Simulation summary

According to DFT (r2SCAN), Zr2Ni3Sn2 [R3m] has a reflectivity (450 nm) of 44 %, a reflectivity (550 nm) of 47 %, a reflectivity (633 nm) of 46 % and a reflectivity (650 nm) of 46 %. According to DFT (r2SCAN), BaPd2Zn [R-3m] has a reflectivity (450 nm) of 40 %, a reflectivity (550 nm) of 44 %, a reflectivity (633 nm) of 47 % and a reflectivity (650 nm) of 47 %. At the DFT (r2SCAN) level, CaAgSb [P-62m] shows a reflectivity (450 nm) of 51 %, a reflectivity (550 nm) of 50 %, a reflectivity (633 nm) of 44 % and a reflectivity (650 nm) of 43 %. According to DFT (r2SCAN), La2Pd3Sb [P6_3/mmc] has a reflectivity (450 nm) of 52 %, a reflectivity (550 nm) of 52 %, a reflectivity (633 nm) of 56 % and a reflectivity (650 nm) of 56 %. At the DFT (r2SCAN) level, ScMgAuAl [F-43m] shows a reflectivity (450 nm) of 46 %, a reflectivity (550 nm) of 39 %, a reflectivity (633 nm) of 51 % and a reflectivity (650 nm) of 52 %. At the DFT (r2SCAN) level, CuAg2Au6 [C2/m] shows a reflectivity (450 nm) of 47 %, a reflectivity (550 nm) of 65 %, a reflectivity (633 nm) of 85 % and a reflectivity (650 nm) of 88 %. According to r2SCAN+rVV10, La8P3Se5 [R-3m] has a reflectivity (450 nm) of 25 %, a reflectivity (550 nm) of 17 %, a reflectivity (633 nm) of 8 % and a reflectivity (650 nm) of 7 %. At the DFT (r2SCAN) level, Ba2CuGa3Sn4 [P-4m2] shows a reflectivity (450 nm) of 58 %, a reflectivity (550 nm) of 58 %, a reflectivity (633 nm) of 58 % and a reflectivity (650 nm) of 58 %. According to DFT (r2SCAN), TiPd5Au4 [C2/m] has a reflectivity (450 nm) of 59 %, a reflectivity (550 nm) of 64 %, a reflectivity (633 nm) of 69 % and a reflectivity (650 nm) of 70 %. According to DFT (r2SCAN), CaPt6B3 [Cm] has a reflectivity (450 nm) of 52 %, a reflectivity (550 nm) of 55 %, a reflectivity (633 nm) of 60 % and a reflectivity (650 nm) of 61 %. According to DFT (r2SCAN), TiPd3Pt4 [I4/mmm] has a reflectivity (450 nm) of 64 %, a reflectivity (550 nm) of 69 %, a reflectivity (633 nm) of 70 % and a reflectivity (650 nm) of 71 %. At the DFT (r2SCAN) level, Sc8Ag [I4/mmm] shows a reflectivity (450 nm) of 43 %, a reflectivity (550 nm) of 47 %, a reflectivity (633 nm) of 50 % and a reflectivity (650 nm) of 51 %. According to DFT (r2SCAN), Ba2ZnTaO6 [Fm-3m] has a reflectivity (450 nm) of 8 %, a reflectivity (550 nm) of 4 %, a reflectivity (633 nm) of 1 % and a reflectivity (650 nm) of 2 %. According to DFT (r2SCAN), AgAu3In [P2_1/m] has a reflectivity (450 nm) of 63 %, a reflectivity (550 nm) of 76 %, a reflectivity (633 nm) of 82 % and a reflectivity (650 nm) of 83 %. According to DFT (r2SCAN), BaZnSn3 [I4mm] has a reflectivity (450 nm) of 59 %, a reflectivity (550 nm) of 59 %, a reflectivity (633 nm) of 55 % and a reflectivity (650 nm) of 55 %. At the DFT (r2SCAN) level, La3Ni2Ga3 [P-62m] shows a reflectivity (450 nm) of 58 %, a reflectivity (550 nm) of 56 %, a reflectivity (633 nm) of 65 % and a reflectivity (650 nm) of 66 %. At the DFT (r2SCAN) level, ordered Ba0.5Ca0.5Au [Amm2] shows a reflectivity (450 nm) of 34 %, a reflectivity (550 nm) of 32 %, a reflectivity (633 nm) of 51 % and a reflectivity (650 nm) of 52 %. At the DFT (r2SCAN) level, Ga8Al [P-1] shows a reflectivity (450 nm) of 87 %, a reflectivity (550 nm) of 85 %, a reflectivity (633 nm) of 84 % and a reflectivity (650 nm) of 84 %. According to DFT (r2SCAN), Hf3SiN [Cmcm] has a reflectivity (450 nm) of 43 %, a reflectivity (550 nm) of 48 %, a reflectivity (633 nm) of 49 % and a reflectivity (650 nm) of 50 %. According to DFT (r2SCAN), Ca3ZnAl [Cmcm] has a reflectivity (450 nm) of 49 %, a reflectivity (550 nm) of 55 %, a reflectivity (633 nm) of 66 % and a reflectivity (650 nm) of 68 %. At the DFT (r2SCAN) level, Sr2Pt4BiAs3 [P-4m2] shows a reflectivity (450 nm) of 35 %, a reflectivity (550 nm) of 46 %, a reflectivity (633 nm) of 50 % and a reflectivity (650 nm) of 51 %. According to DFT (r2SCAN), LaMgAu2Al2 [P-3m1] has a reflectivity (450 nm) of 50 %, a reflectivity (550 nm) of 50 %, a reflectivity (633 nm) of 48 % and a reflectivity (650 nm) of 49 %. At the DFT (r2SCAN) level, Y4Ir3Pd [P4/mmm] shows a reflectivity (450 nm) of 35 %, a reflectivity (550 nm) of 48 %, a reflectivity (633 nm) of 60 % and a reflectivity (650 nm) of 62 %. According to DFT (r2SCAN), ZnInGa6 [Pmm2] has a reflectivity (450 nm) of 73 %, a reflectivity (550 nm) of 62 %, a reflectivity (633 nm) of 60 % and a reflectivity (650 nm) of 60 %.